When CH₃CH₂OH* → CH₂CH₂OH* + H* on Rh(111) precovered with 9.9 F/nm² (supercell area of 1.01 nm²) is calculated with rev-vdW-DF2 (remark: this method missed its lab check on clean surfaces' barriers; any barrier to entering the layer is left out), the transition-state energy relative to the gas-phase reactant is -0.83 eV.
We ran rev-vdW-DF2 on O loss from MoOCl₄* to give MoCl₄* and O* on the Si-terminated (110) facet of Mo₃Si already carrying 8.9 Si adatoms per nm² (supercell area of 1.35 nm²) (remark: this method missed its lab check on clean surfaces' barriers; the surface itself rearranges; only an estimate, as no saddle converged; it binds differently on the clean surface) and found that its transition-state destabilization relative to the clean surface, both energies referenced to the gas (positive = less stable) is 2.34 eV.